First-principles data

(100)-oriented Be2 Tl1 Zr2 surface (P4/mbm) / r²SCAN / electron work function 3.48 eV
(110)-oriented Al1 Cu2 Sc1 surface (Fm-3m) / r²SCAN / electron work function 3.83 eV
(100)-oriented Hf2 Mn1 surface (Fd-3m) / r²SCAN / electron work function 3.74 eV
Ti3Nb2C4 (C2/m), (101) surface / r²SCAN / electron work function 4.19 eV
(11-20)-oriented ordered Hf0.5Zr0.5 surface (P-6m2) / r²SCAN / electron work function 3.08 eV
(101)-oriented C3 Cr2 Nb2 surface (C2/m), spin-unpolarized / GGA-PBEsol / electron work function 3.91 eV
(110)-oriented Mo5 Ta6 Ti1 surface (P4/mmm) / r2SCAN+rVV10 / electron work function 4.81 eV
(121)-oriented Ge5 Pd3 Pr2 surface (Ibam) / r²SCAN / electron work function 3.25 eV
AgAs3 (R-3m), (11-26) surface / r2SCAN+rVV10 / electron work function 4.41 eV
(20-1)-oriented Fe6 Ge5 surface (C2/m) / r²SCAN / electron work function 4.34 eV
SrPd2As2 (I4/mmm), (112) surface / GGA-PBEsol / electron work function 3.95 eV
(110)-oriented Nb1 Rh6 Zr1 surface (Fm-3m) / r²SCAN / electron work function 4.25 eV
RbY3S4 (R-3m), (01-18) surface / r²SCAN / electron work function 2.12 eV
Pr3Bi2Te (C2/c), (131) surface / r2SCAN+rVV10 / electron work function 3.36 eV
(11-22)-oriented Ga1 Sb3 Zr5 surface (P6_3/mcm) / r²SCAN / electron work function 3.91 eV
(170)-oriented In2 Ni1 Y1 surface (Cmcm), spin-unpolarized / r²SCAN / electron work function 3.49 eV
(110)-oriented Au1 Nb3 Zn1 surface (P2_13) / r²SCAN / electron work function 4.26 eV
(21-30)-oriented La1 Pd5 surface (P6/mmm) / GGA-PBEsol / electron work function 4.05 eV
V2N (P-3m1), (01-12) surface / r²SCAN / electron work function 3.58 eV
(131)-oriented As1 Sc3 Te2 surface (C2/m) / r²SCAN / electron work function 3.40 eV
Dy2Pd2In (P4/mbm), (211) surface / r²SCAN / electron work function 3.57 eV
Zr6ON2 (Pnnm), (013) surface / r²SCAN / electron work function 3.40 eV
MgAuSb (F-43m), (100) surface / r²SCAN / electron work function 4.21 eV
Sc2MgO (R-3m), (10-11) surface / r²SCAN / electron work function 3.37 eV
(10-1)-oriented As1 Ge1 W1 surface (C2/m) / GGA-PBEsol / electron work function 4.77 eV
(110)-oriented N2 W1 Y1 surface (Pnma) / r2SCAN+rVV10 / electron work function 3.51 eV
(201)-oriented P1 Rh1 Sr1 surface (P2_13) / r²SCAN / electron work function 3.51 eV
(111)-oriented Ag2 Li2 Sr1 surface (P4/mmm) / r²SCAN / electron work function 3.10 eV
MnIr2 (Immm), (031) surface / r²SCAN / electron work function 5.17 eV
(2-1-13)-oriented Ag6 Cl12 Mn1 surface (R-3) / r2SCAN+rVV10 / electron work function 6.98 eV
(010)-oriented C2 Ga1 V5 surface (Immm) / r²SCAN / electron work function 3.62 eV
(10-12)-oriented B4 Sc1 V1 surface (P6/mmm) / r²SCAN / electron work function 4.14 eV